With MACE-MPA-0 (machine-learned potential), we obtain for the (010) surface of Co3PdNi6 in P21/m (5.2 Å film) a surface formation energy of 2.30 J m-2.
With r2SCAN+D3(BJ)-ATM, we obtain for BiCaCu (10-10) in P-62m (d_slab = 18.6 Å) a surface formation energy of 0.86 J m-2.
With PET-OMat-S (machine-learned potential), we obtain for FeNiPt2 (100) in I-4m2 (d_slab = 9.3 Å) a surface formation energy of 2.11 J m-2.
Calculations on Ba2PdSr (010) in Immm (d_slab = 9.1 Å) with r²SCAN yield a surface formation energy of 0.39 J m-2.
Calculations on AlAs3Ga2 (100) in C2 (d_slab = 18.0 Å) with vdW-DF3-opt2 (remark: doubtful: it includes the strain energy of another functional's geometry) yield a surface formation energy of 0.84 J m-2.
With PET-OMAD-S (machine-learned potential), we obtain for CuPd2Pt (110) in Cmcm (d_slab = 10.8 Å) a surface formation energy of 2.12 J m-2.
Calculations on Au2GaMg3Y3 (10-10) in P-62m (d_slab = 19.7 Å) with r²SCAN yield a surface formation energy of 1.33 J m-2.
With LDA, we obtain for AgInSe2 (11-20) in P3m1 (d_slab = 4.3 Å) (remark: doubtful: it includes the strain energy of another functional's geometry) a surface formation energy of 0.30 J m-2.
Calculations on AgPd2Sb (110) in Fm-3m (d_slab = 9.1 Å) with LDA (remark: doubtful: it includes the strain energy of another functional's geometry) yield a surface formation energy of 1.08 J m-2.
Calculations on BiMg4Pd5 (110) in P4/mmm (d_slab = 9.1 Å) with MACE-MPA-0 (machine-learned potential) yield a surface formation energy of 0.86 J m-2.
Calculations on AlCo2Ti (100) in Imm2 (d_slab = 9.2 Å) with HISS (remark: doubtful: it includes the strain energy of another functional's geometry) yield a surface formation energy of 2.71 J m-2.
With HSE06, we obtain for the (100) surface of LuAlSi in Cmcm (7.9 Å film) (remark: doubtful: it includes the strain energy of another functional's geometry) a surface formation energy of 1.41 J m-2.
Calculations on B2CoMn (010) in Pmc2_1 (d_slab = 11.9 Å) with PBEsol yield a surface formation energy of 3.47 J m-2.
Calculations on Ag4Ge2La3Sn2 (110) in C2/m (d_slab = 19.4 Å) with HSEsol (remark: doubtful: it includes the strain energy of another functional's geometry) yield a surface formation energy of 1.19 J m-2.
Calculations on monoclinic GeO2 (001) (d_slab = 4.4 Å) with MS-B86bl (remark: doubtful: it includes the strain energy of another functional's geometry) yield a surface formation energy of 1.14 J m-2.
With CHGNet 0.3.0 (machine-learned potential), we obtain for Br2Cl4Cs2Ir (100) in I4/mmm (d_slab = 11.1 Å) a surface formation energy of 0.08 J m-2.